Sc2AlN3 (space group P-3m1, trigonal), Si incorporated on the Al sublattice (SiAl), 1/4 substitution / DFT (PBEsol) / calculated energy of the lowest unoccupied state relative to the highest occupied state 0.000 eV
Al4TeSeS2 (space group P3m1, trigonal), Cl incorporated on the S sublattice (ClS) (site 1 of 2), 1/8 substitution / r2SCAN0 / calculated energy of the lowest unoccupied state relative to the highest occupied state 0.000 eV
wurtzite InN (space group P63mc, hexagonal), S incorporated on the N sublattice (SN), 1/18 substitution / PBE+D4 / calculated energy of the lowest unoccupied state relative to the highest occupied state 0.000 eV
HgZn3S2Se2 (space group Amm2, orthorhombic), Sb incorporated on the S sublattice (SbS) (next to 4 Zn), 12.5% Sb substitution / DFT (PBEsol) (remark: doubtful: a missing or small moment may come from starting with too little spin, or none) / calculated energy of the lowest unoccupied state relative to the highest occupied state 0.000 eV
CdZn3O4 (space group P-4m2, tetragonal), In incorporated on the Cd sublattice (InCd), 1/4 substitution / DFT (PBE) / calculated energy of the lowest unoccupied state relative to the highest occupied state 0.000 eV
In3Ga2AlSb6 (space group P1) / DFT (PBEsol) / calculated energy of the lowest unoccupied state relative to the highest occupied state 0.021 eV
AlB3N2P2 (space group Cm, monoclinic), neutral B monovacancy (VB) (site 1 of 3), 32 atoms per supercell / HSE06@PBE / calculated energy of the lowest unoccupied state relative to the highest occupied state 0.941 eV / total spin moment per cell 0.999 Bohr magnetons / maximum site-projected spin moment 0.216 Bohr magnetons
WMoO6 (space group P4mm) / DFT (PBEsol) / calculated energy of the lowest unoccupied state relative to the highest occupied state 0.025 eV